{"compound": "N2H4* dissociation to 2 NH2* on the Rh(111) surface covered with 9.9 CO per nm²", "system": "in-plane cell area 1.01 nm²", "method": "harmonic transition-state theory on RPBE//rev-vdW-DF2", "log10 k_fwd (s⁻¹) at 200 °C": 2.3, "log10 k_fwd (s⁻¹) at 300 °C": 4.3, "log10 k_fwd (s⁻¹) at 400 °C": 5.8, "log10 of the backward rate constant in site⁻¹ s⁻¹ at 300 °C and unit coverages": 1.7}
{"compound": "interstitial H in the Si4O5N2/Si(001) interface region", "system": "on the a-Si4O5N2 side, 0.0 Å from interface 1, bonds to Si: 1 at charge +1, 1 at charge -1", "method": "DFT-HSE06", "remark": "one site in one model; includes a wider rearrangement of the stack; its rebonding leaves an atom further out short of a bond; not converged with the cell's size; this method missed its lab check", "effective Hubbard correlation energy U of the defect at charge 0 [eV]": 0.20}